According to the study of adsorption in HSE06+D4 (starting from r2SCAN's structures), the (101) surface plane of tetragonal Ga4 Nb2 Y1 in I4/mmm has a HSE06+D4 adsorption energy of hydrogen of -0.71 eV, a HSE06+D4 adsorption energy of nitrogen of -1.07 eV and a hydrogen adsorption energy minus nitrogen adsorption energy using HSE06 with the D4 dispersion correction of 0.36 eV. At the the study of adsorption in HSE06+D4 (starting from r2SCAN's structures) level, the (0001) surface plane of hexagonal Pb3 S1 Zr5 in P63/mcm shows a HSE06+D4 adsorption energy of hydrogen of -1.04 eV. At the the study of adsorption in HSE06+D4 (starting from r2SCAN's structures) level, the (112) surface of ZrIr2Si2 in I4/mmm shows a HSE06+D4 adsorption energy of hydrogen of -0.827 eV. According to the study of adsorption in HSE06+D4 (starting from r2SCAN's structures), the (001) surface plane of monoclinic As1 In1 Te3 in Cm (slab: large) (remark: on one of two sides that nearly tie; at this coverage) has a HSE06+D4 adsorption energy of hydrogen of -0.33 eV. At the the study of adsorption in HSE06+D4 (starting from r2SCAN's structures) level, the (110) surface plane of cubic Nb1 Ru1 Ta2 in Fm-3m shows a HSE06+D4 adsorption energy of hydrogen of -1.19 eV. At the the study of adsorption in HSE06+D4 (starting from r2SCAN's structures) level, the (100) surface of Ti4N in C2/m shows a HSE06+D4 adsorption energy of hydrogen of -1.616 eV. According to the study of adsorption in HSE06+D4 (starting from r2SCAN's structures), the (111) surface of MgRh3 in Pm-3m has a HSE06+D4 adsorption energy of hydrogen of -0.935 eV. At the the study of adsorption in HSE06+D4 (starting from r2SCAN's structures) level, the (001) surface plane of monoclinic As5 Ge1 Zr3 in Pm shows a HSE06+D4 adsorption energy of hydrogen of -0.26 eV, a HSE06+D4 adsorption energy of sulfur of -1.71 eV and a hydrogen adsorption energy minus sulfur adsorption energy using HSE06 with the D4 dispersion correction of 1.45 eV. According to the study of adsorption in HSE06+D4 (starting from r2SCAN's structures), the (0001) surface plane of shandite-type Ni3In2Se2 has a HSE06+D4 adsorption energy of hydrogen of -0.33 eV, an E_ads of CO (HSE06+D4) of -1.00 eV and a HSE06-D4 adsorption energy of H relative to that of CO of 0.67 eV. According to the study of adsorption in HSE06+D4 (starting from r2SCAN's structures), the (101) surface plane of alpha-Ta5Si3 has a HSE06+D4 adsorption energy of hydrogen of -1.24 eV. According to the study of adsorption in HSE06+D4 (starting from r2SCAN+rVV10's structures), the (110) surface plane of tetragonal O1 Sb2 Sr4 in I4mm (remark: at this coverage) has a HSE06+D4 adsorption energy of hydrogen of 0.42 eV. According to the study of adsorption in HSE06+D4 (starting from r2SCAN's structures), the (001) surface of TiV2 in I4/mmm (remark: on one of two sides that nearly tie) has a HSE06+D4 adsorption energy of hydrogen of -0.99 eV and a HSE06-D4 adsorption energy of H relative to that of OH of 0.94 eV.